monoclinic HfO2 in P21/c, Al on Hf's site next to W on Hf's site, charge 0, spin 1/2, about C1 symmetry, nucleus: Hf with 7 O at 2.03 to 2.31 Å, 3.49 Å from the atom with the most spin
functional: HSE
remark: hardly checked against measurements for such a metal; the isotropic part lacks core polarization
hafnium-177 hyperfine interaction tensor eigenvalue closest to zero: 5.85 MHz
principal component of A(¹⁷⁷Hf) with the second-largest magnitude: 6.37 MHz
¹⁷⁷Hf A-tensor eigenvalue of largest magnitude: 6.51 MHz